First-principles data

An O atom (bonded to 1 In and 2 Ga; 3.51 Å from the defect) at interstitial H (charge -1; as a hydroxyl; nearest metals Ga at 2.4 Å, Zn at 2.5 Å, Ga at 3.1 Å, Ga at 3.6 Å and Zn at 3.6 Å) in low-density a-InGaZnO$_4$ (ρ = 5.24 g/cm³) was studied in HSE06 on r2SCAN geometries (remark: such values missed their lab check; a learned potential made the glass; it may ionize in a larger cell; metals trap two of the electrons, and in HSE06 such forms are almost never as stable as charge +1; includes a lasting rearrangement of the glass), where its quadrupole coupling C_Q of ¹⁷O equals 4.92 MHz.